r²SCAN run on lanthanum neodymium nitride LaNdN2 (#166) finished: mh (∥ ab) = 0.34 m_0, mh* (∥ c) = 0.43 m_0
r²SCAN run on potassium sodium copper selenide KNaCu2Se2 (#164) finished: mh (∥ ab) = 0.33 m_0, mh* (∥ c) = 11 m_0
r²SCAN+rVV10 run on K4Y3ScS8 (R-3m) finished: mh (∥ ab) = 0.62 m_0, mh* (∥ c) = 3.8 m_0
r²SCAN run on radium lanthanum iron sulfide RaLa2FeS5 (#140) finished: mh (∥ ab) = 9.2 m_0, mh* (∥ c) = 1.1 m_0
r²SCAN+rVV10 run on C10H11N3O4 (#2) finished: hole effective mass mh* at 3° from the b* axis = 6.1 m_0, effective mass of holes in the a direction = 14 m_0
r²SCAN+rVV10 run on GaPSe4 (C2221) finished: effective mass of holes in the a direction = 0.51 m_0, hole effective mass along the b axis = 0.70 m_0, mh* (∥ c) = 0.78 m_0
r²SCAN run on gadolinium lutetium oxide Gd7LuO12 (#24) finished: mh* (∥ c) = 8.0 m_0, hole effective mass along the b axis = 8.8 m_0, effective mass of holes in the a direction = 10 m_0
r²SCAN+rVV10 run on Tl2BaBe2F8 (R-3m) finished: mh (∥ ab) = 3.2 m_0, mh* (∥ c) = 11 m_0
r²SCAN run on Zn2(HPO3)2·5H2O (P-1) finished: hole effective mass at 12° from the normal to the bc plane = 7.9 m_0, effective hole mass 8° away from the [01−1] direction = 25 m_0, effective hole mass 16° away from the [011] direction = 31 m_0
r²SCAN+rVV10 run on C8H12N2NiO4S2 (#4) finished: hole effective mass mh* at 8° from the (001) normal = 3.3 m_0, hole effective mass along the b axis = 3.8 m_0, valence-band hole effective mass at an angle of 8° to a = 14 m_0
r²SCAN+rVV10 run on LiSeBr4 (#2) finished: hole effective mass at 6° from the normal to the bc plane = 0.18 m_0, effective hole mass 7° away from the [01−1] direction = 1.7 m_0, effective hole mass 10° away from the [011] direction = 2.8 m_0
r²SCAN run on SrSnSiS4 (#11) finished: hole effective mass along the b axis = 0.65 m_0, effective hole mass 13° away from the [101] direction = 0.97 m_0, effective hole mass 2° away from the [10−1] direction = 1.8 m_0